First-principles data

Calculations on [VO(C<sub>6</sub>H<sub>5</sub>O<sub>7</sub>)(H<sub>2</sub>O)<sub>2</sub>]⁻ in aqueous solution (distorted octahedral, doublet, ligand bound by 1 alcohol O and 2 carboxyl O, protonated at carboxyl O; ligand, in any protonation state: citrate) with ωB97M-V/SMD//B3LYP-D4 with no outer waters yield a HOMO energy of -9.210 eV, an E(LUMO) (may correspond to a diffuse state) of 0.549 eV, a ΔE<sub>solv</sub> (continuum model) of -356.6 kJ mol⁻¹ and a dipole moment relative to the centre of mass of 16.89 D.